DFT results

Compound  System  Theory  Remark  Result
MgF₂ surface with (110) orientation  ligand transfer F* + SiCl3(CH3) → Cl* + SiFCl2(CH3), which hands Cl to a top Mg atom (originally bonded to 5 F), A = 1.58 nm² per surface cell  r2SCAN+rVV10  not checked against measurements  energy of the deepest well located, relative to the separated reactants -1.34 eV
sixfold-coordinated site on the α-AlF₃ (011̄2) surface  ligand transfer F* + Hhfac → hfac* + HF, which hands hfac to a top Al atom (originally bonded to 6 F), A = 1.92 nm² per surface cell  rev-vdW-DF2//r2SCAN+rVV10  not checked against measurements  energy of the deepest well located, relative to the separated reactants -2.20 eV; ΔEr from the lowest-energy bound state found to the separated products 1.45 eV